First-principles data

* ZrNiPdZn in F4̄3m: DFT-r2SCAN reflectance (450 nm) 43 %, reflectance (550 nm) 46 %, reflectance (633 nm) 39 %, reflectance (650 nm) 38 %
* Pd9Cu2Zn in P4/mmm: DFT-r2SCAN reflectance (450 nm) 64 %, reflectance (550 nm) 66 %, reflectance (633 nm) 69 %, reflectance (650 nm) 69 %
* BaAu6Ge2 in P4/mmm: DFT-r2SCAN reflectance (450 nm) 60 %, reflectance (550 nm) 62 %, reflectance (633 nm) 60 %, reflectance (650 nm) 60 %
* Fe₂CuAl in I4/mmm: DFT-r2SCAN reflectance (450 nm) 50 %, reflectance (550 nm) 55 %, reflectance (633 nm) 60 %, reflectance (650 nm) 61 %
* Sr₄Ag₃Ga in Pmm2: DFT-r2SCAN reflectance (450 nm) 49 %, reflectance (550 nm) 59 %, reflectance (633 nm) 60 %, reflectance (650 nm) 60 %
* Ba₆Se₃SCl₂ in C2/m: r2SCAN+rVV10 reflectance (450 nm) 9 %, reflectance (550 nm) 4 %, reflectance (633 nm) 1 %, reflectance (650 nm) 1 %
* LaRhSbO in P4/nmm: DFT-r2SCAN reflectance (450 nm) 34 %, reflectance (550 nm) 41 %, reflectance (633 nm) 41 %, reflectance (650 nm) 40 %
* Cu₃FeS₈ in R3̄: DFT-r2SCAN reflectance (450 nm) 30 %, reflectance (550 nm) 26 %, reflectance (633 nm) 30 %, reflectance (650 nm) 31 %
* Sc₆PtP₂S₃ in C2/m: DFT-r2SCAN reflectance (450 nm) 34 %, reflectance (550 nm) 27 %, reflectance (633 nm) 32 %, reflectance (650 nm) 33 %
* Ca₆AuIn₂ in P4₂/mnm: DFT-r2SCAN reflectance (450 nm) 65 %, reflectance (550 nm) 67 %, reflectance (633 nm) 67 %, reflectance (650 nm) 68 %
* Co4Al3Si in P4/mmm: DFT-r2SCAN reflectance (450 nm) 39 %, reflectance (550 nm) 44 %, reflectance (633 nm) 43 %, reflectance (650 nm) 43 %
* RaMg₃Pb₂ in C2/m: DFT-r2SCAN reflectance (450 nm) 56 %, reflectance (550 nm) 56 %, reflectance (633 nm) 54 %, reflectance (650 nm) 54 %